DFT results

With HSE, we obtain for a defect pair of a W-for-Hf substitution and an O self-interstitial (W_Hf–Oᵢ) in monoclinic hafnia (charge +1, spin 1/2, about C1 symmetry, nucleus: Hf with 8 O at 2.05 to 2.36 Å, 2.11 Å from the atom with the most spin) (remark: this charge is never the stable one; the isotropic part lacks core polarization) a Hf-177 isotropic HFCC of -27.3 MHz and a ¹⁷⁷Hf anisotropic hyperfine parameter b (A∥ = a + 2b) of -0.62 MHz.